Calculated properties

1. Ba5Ca4Mg2 (space group Pbam): r2SCAN average Bader volume of Ba 44.0 Å³, average Bader volume of Ca 53.6 Å³, average Bader volume of Mg 58.3 Å³
2. C20H20N2NiO10 (space group P-1, No. 2): r²SCAN+rVV10 average Bader volume of N 12.7 Å³, average Bader volume of H 4.2 Å³, average Bader volume of Ni 8.9 Å³, average Bader volume of C 9.3 Å³, average Bader volume of O 16.6 Å³
3. AlZn2Cu6 (space group C2/m, No. 12): r2SCAN average Bader volume of Cu 12.9 Å³, average Bader volume of Zn 12.3 Å³, average Bader volume of Al 8.1 Å³
4. Mg2InGa (space group P4/mmm): r2SCAN average Bader volume of Mg 7.4 Å³, average Bader volume of In 35.0 Å³, average Bader volume of Ga 32.7 Å³
5. PdSrBaO3 (space group Imm2, No. 44): r2SCAN average Bader volume of Ba 22.4 Å³, average Bader volume of Sr 17.1 Å³, average Bader volume of Pd 16.9 Å³, average Bader volume of O 13.8 Å³
6. Be2Ag2NaF7 (space group R32, No. 155): r2SCAN average Bader volume of Na 8.4 Å³, average Bader volume of Ag 17.1 Å³, average Bader volume of Be 1.3 Å³, average Bader volume of F 14.6 Å³
7. MnPd4Au2 (space group P1): r2SCAN average Bader volume of Mn 11.1 Å³, average Bader volume of Pd 15.8 Å³, average Bader volume of Au 17.7 Å³
8. W7Ta (space group P4/mmm, No. 123): r2SCAN average Bader volume of Ta 13.8 Å³, average Bader volume of W 16.4 Å³
9. NiZr3 (space group Pnma, No. 62): r2SCAN average Bader volume of Zr 19.8 Å³, average Bader volume of Ni 21.3 Å³
10. Pb2BrF3 (space group C2/m): r2SCAN average Bader volume of Pb 22.4 Å³, average Bader volume of Br 37.6 Å³, average Bader volume of F 13.5 Å³
11. Ga2Rh4NiCo (space group P4/mmm, No. 123): r2SCAN average Bader volume of Co 10.3 Å³, average Bader volume of Ni 10.2 Å³, average Bader volume of Rh 15.7 Å³, average Bader volume of Ga 10.7 Å³
12. AgBa2 (space group Pnma, No. 62): r2SCAN average Bader volume of Ba 42.4 Å³, average Bader volume of Ag 51.6 Å³